Calculated properties

According to PBE, MgZnTe2 (Pmn21) has a volume of 31.8 Å³ per atom. According to PBE+D3(BJ), Bi₄SSeTe₄ (C2/m) has a mean spacing of the layers of 9.872 Å.